Computed values

[r²SCAN+rVV10 with HSE06 band edges] Rh(110)/single-layer GeS (remark: the sheet didn't stay whole; this method failed a lab check: a barrier's change between two contacts, against spectra): n-type barrier height = 0.974 eV, p-type barrier height = 1.43 eV
[r²SCAN+rVV10] monolayer Mo0.5W0.5S2 stacked on monolayer ZrS2: adhesion energy = 15.8 meV/Å², van der Waals gap = 3.31 Å, interfacial dipole step ΔV = -0.0686 eV
[r2SCAN] Co3Nb/amorphous HfO2 (remark: a learned potential made the glass; this method failed a lab check: effective work function on HfO₂): effective workfunction Φ_eff = 4.12 eV
[r²SCAN+rVV10] monolayer BiOBr stacked on monolayer WSi2N4: adhesion energy = 15.8 meV/Å², van der Waals gap = 3.39 Å, interfacial dipole step ΔV = 0.0268 eV
[r²SCAN+rVV10 with HSE06 band edges] monoclinic HfS3(001) on top of orthorhombic PtO2(010): barrier height for holes going from the film to the substrate = 0.915 eV, barrier height for electrons going from the substrate to the film = 0.739 eV
[r²SCAN+rVV10] MgI2 on Mo0.5W0.5Te2: adhesion energy = 12.2 meV/Å², van der Waals gap = 3.91 Å, interfacial dipole step ΔV = -0.0995 eV
[r²SCAN+rVV10 with HSE06 band edges] F-43m AlSb(100) on P-3m1 BaMg2As2(10-11): barrier height for holes going from the film to the substrate = 0.538 eV, barrier height for electrons going from the substrate to the film = 0.518 eV
[r²SCAN+rVV10 with HSE06 band edges] Cmc21 Rb2Se3(010) on Fm-3m SrO(100): barrier height for holes going from the film to the substrate = 0.638 eV, barrier height for electrons going from the substrate to the film = -2.59 eV
[r²SCAN+rVV10] P4/nmm WO3(001) on I222 Ag2BaSnSe4(001): work of separation (WoS) = 0.766 J/m^2, d_min (film–substrate) = 2.79 Å, interface dipole barrier = 1.15 eV
[r²SCAN+rVV10] Ge8Te7Se [R3m]: K0 = 37 GPa
[r²SCAN+rVV10 with HSE06 band edges] trigonal MgAl2C2(10-11) on top of cubic AlAs(110): barrier height for holes going from the film to the substrate = 0.0722 eV, barrier height for electrons going from the substrate to the film = 0.618 eV
[r²SCAN+rVV10 with HSE06 band edges] hexagonal BeO(10-10) on top of pyrite-type RuTe2(111), fit 2: barrier height for holes going from the film to the substrate = -2.66 eV, barrier height for electrons going from the substrate to the film = 6.24 eV
[r²SCAN+rVV10] hexagonal ZnS(10-10) [4H polytype] deposited on trigonal ZrS2(0001): work of separation (WoS) = 0.294 J/m^2, d_min (film–substrate) = 2.56 Å, interface dipole barrier = 0.506 eV
[r²SCAN+rVV10 with HSE06 band edges] GaS on Mo0.75W0.25Se2 (remark: this method failed a lab check: barrier for holes): barrier height for holes going from the bottom layer to the top layer = 1.28 eV
[r²SCAN+rVV10] orthorhombic BiVO4(010) deposited on tetragonal HfO2(001): work of separation (WoS) = 2.00 J/m^2, d_min (film–substrate) = 2.25 Å, interface dipole barrier = -0.468 eV
[r²SCAN+rVV10] hexagonal MgTe(10-10) deposited on ferroelectric orthorhombic HfO2(100): work of separation (WoS) = 0.732 J/m^2, d_min (film–substrate) = 2.01 Å, interface dipole barrier = 0.775 eV
[r2SCAN] ScZr3Sb2 [I4mm]: volume per atom = 22.8 Å^3/atom
[r²SCAN+rVV10 with HSE06 band edges] trigonal BaMg2Sb2(10-11) on top of orthorhombic Te2SO7(010): barrier height for holes going from the film to the substrate = 4.54 eV, barrier height for electrons going from the substrate to the film = 0.880 eV
[r²SCAN+rVV10] rhombohedral Ti2O3(0001) deposited on tetragonal Ba2TiSi2O8(100): d_min (film–substrate) = 1.95 Å, interface dipole barrier = 0.256 eV
[r²SCAN+rVV10 with HSE06 band edges] Fm-3m MgO(100) on P63/mmc MoTe2(0001), fit 2: barrier height for holes going from the film to the substrate = -1.47 eV, barrier height for electrons going from the substrate to the film = 4.02 eV
[r2SCAN] zircon GdVO4: in-plane strain for the best match to the Ge(001) substrate without symmetry breaking = 11.2 %, smallest commensurate supercell area on Ge(001) with at most 2% strain = 193 Å², misfit strain for the best simple symmetry-preserving match to Ge(001) = 11.2 %, in-plane strain for the best simple epitaxial match to the germanium (001) substrate = 11.2 %
[r²SCAN+rVV10] Zr2SnC MAX phase: net spin moment = 0.00 Bohr magnetons per atom
[r²SCAN+rVV10] Fm-3m VN(100) on F-43m CdSe(100): d_min (film–substrate) = 2.38 Å, interface dipole barrier = -0.572 eV
[r²SCAN+rVV10] hexagonal TaB2(0001) deposited on orthorhombic CoGe2(201): work of separation (WoS) = 4.28 J/m^2, d_min (film–substrate) = 2.50 Å, contact potential = 0.0611 eV